* AgCuRh2O4 (space group P-6m2): r²SCAN+U magnetic moment 0.00 μB/atom
* Zn3SeS2 (space group Cc, No. 9): DFT (r2SCAN) magnetic moment 0.00 μB/atom
* TiW5Re2 (space group R-3m): DFT (r2SCAN) magnetic moment 0.00 μB/atom
* SrLaNb2O3N3 (space group Pmc21): hybrid DFT (HSE06) magnetic moment 0.00 μB/atom
* Mg2Ga2C5N10 (space group P-1, No. 2): r²SCANh magnetic moment 0.00 μB/atom
* ScZr3MoTc7 (space group P3m1): DFT (r2SCAN) magnetic moment 0.00 μB/atom
* SnSrF4 (space group P4/nmm, No. 129): DFT (r2SCAN) magnetic moment 0.00 μB/atom
* Mg6NbO8 (space group P2/c): DFT (r2SCAN) magnetic moment 0.00 μB/atom
* Rh3Li2As (space group R-3m, No. 166): DFT (r2SCAN) (remark: the magnetic order is undecided) magnetic moment 0.10 μB/atom
* SnGeSi4 (space group P2/m, No. 10): DFT (r2SCAN) magnetic moment 0.00 μB/atom
* Mg3BN3 (space group P4/mmm, No. 123): DFT (r2SCAN) magnetic moment 0.00 μB/atom
* ScMn3O6 (space group P-1, No. 2): DFT (r2SCAN) magnetic moment 0.00 μB/atom
* MoWSe2S2 (space group Pm, No. 6): r²SCAN+rVV10 magnetic moment 0.00 μB/atom
* Al2Sm4O9 (space group P21/c, No. 14): DFT (r2SCAN) (remark: 4f moments left out) magnetic moment 0.00 μB/atom
* Zn2NOF5 (space group P31m, No. 157): HSE06+D3 magnetic moment 0.00 μB/atom
* Cd4Te3Se (space group Pmm2): r²SCAN+rVV10 magnetic moment 0.00 μB/atom
* AlGaHgGeAs4 (space group P-421m, No. 113): DFT (r2SCAN) magnetic moment 0.00 μB/atom
* BiBa2F2 (space group I4/mmm, No. 139): r²SCAN+rVV10 magnetic moment 0.00 μB/atom
* W2TeS3 (space group Pm, No. 6): r²SCAN+rVV10 magnetic moment 0.00 μB/atom
* GaBe2F7 (space group R-3, No. 148): DFT (r2SCAN) magnetic moment 0.00 μB/atom
* ZnCdHg2Se4 (space group I-42m, No. 121): r²SCAN+rVV10 magnetic moment 0.00 μB/atom
* In4Na16GeTe12 (space group I23, No. 197): hybrid DFT (HSE06) magnetic moment 0.00 μB/atom
* Cs3AlCH2Te2 (space group Pbca, No. 61): DFT (r2SCAN) magnetic moment 0.00 μB/atom
* CuSiF6 (space group P-1, No. 2): r²SCAN+U (remark: the magnetic order is undecided) magnetic moment 0.12 μB/atom